Computed values

| formula | space group | functional | remark | result | expt. |
|---|---|---|---|---|---|
| Pd deposited on Rh(100) at 650 K and 30 ML/s | - | DFT-PBE | - | terrace migration barrier 0.725 eV | - |
| Nb-doped WS2 (10^20.7 cm⁻³) grown at 1100 °C with an anion share of 0.5 | - | r²SCAN | - | log10 hole carrier concentration (cm-3) 20.70; acceptor binding energy 0.110 eV; solute supersaturation Δμ 0.00297 eV | - |
| SiO2: α-quartz with 2 C, 1 N and 1 H added, and 2 Si removed, structure fa42a1 | - | PBEsol | - | energy relative to the starting structure 1.27 eV | - |
| cubic lanthanum rhodium boride (LaRh3B) | Pm-3m | DFT-r2SCAN | - | formation energy per atom -0.7 eV atom⁻¹ | - |
| Li2WO4 | I-42d | DFT-r2SCAN | - | calculated energy band gap 5.4 eV | Li2WO4 (R-3): optical gap = 4.1 eV (direct-transition Tauc fit, Kubelka-Munk Tauc plot) |
| Cd2I3 | P-3m1 | r²SCAN+rVV10 | - | formation energy per atom -0.6 eV atom⁻¹ | - |
| monoclinic sodium nickel oxide (NaNi3O6) | C2/m | a learned potential, harmonic, on a structure that the potential relaxed and DFT didn't | - | lowest zone-center optical phonon frequency (MLIP, imaginary shown as negative) 126 cm^-1; highest Γ-point phonon frequency without LO-TO splitting (machine-learning potential) 661 cm^-1; lowest cell-doubling zone-boundary phonon frequency (MLIP, imaginary modes shown as negative) 36 cm^-1; most negative phonon frequency (MLIP, 0 if no imaginary modes) 0 cm^-1; highest phonon wavenumber calculated with a machine-learning force field 671 cm^-1; mean phonon frequency ⟨ω⟩ (MLIP) 422 cm^-1 | - |
| SmBe2Si2 | I4/mmm | DFT-r2SCAN | 4f moments left out | net magnetization 0.0 μB/atom | - |